{"formula": "beta-Si3N4", "case": "uniaxial ε_[0001] = +1.6%, ε⊥ = 0", "xc": "PBE", "mean distance to the nearest neighbour [Å]": 1.748, "shortest distance from N to its first shell of neighbours [Å]": 1.746, "longest distance from N to its first shell of neighbours [Å]": 1.763}
{"formula": "cubic perovskite CsCaF3", "sg": "Pm-3m", "xc": "PBE", "remark": "without LO-TO splitting", "highest zone-center phonon [cm⁻¹]": 325}
{"formula": "cubic perovskite SrHfO3", "measured": "a = 4.08 Å (E2_1 (perovskite type)); SrHfO3 (perovskite): density 7.74 g/cm³ (from unit-cell volume)", "xc": "PBEsol", "lattice constant a [Å]": 4.096, "density [g/cm³]": 7.591, "mean distance to the nearest neighbour [Å]": 2.218, "shortest distance from Hf to another atom [Å]": 2.048}
{"formula": "GaAlNP", "sg": "Pmm2", "case": "-1% biaxial strain in the (010) plane", "xc": "PBE", "lattice constant a [Å]": 3.477, "lattice constant b [Å]": 3.593, "lattice constant c [Å]": 4.901, "density [g/cm³]": 3.844, "mean distance to the nearest neighbour [Å]": 2.072, "shortest distance from N to its first shell of neighbours [Å]": 1.960}